GdAuOSe [P4/nmm]; r²SCAN; average electron effective mass: 0.19 m_e
orthorhombic MgTiPd4 [Cmmm]; HSE06; heat of formation: -0.68 eV atom⁻¹
tetragonal Rb2TeCl4Br2 [I4/mmm], ε_[110] = +1.6%, uniaxial; GLLB-SC; average electron effective mass: 0.68 m_e
HfV2N [P4/nmm]; vdW-DF-cx; heat of formation: -1.08 eV atom⁻¹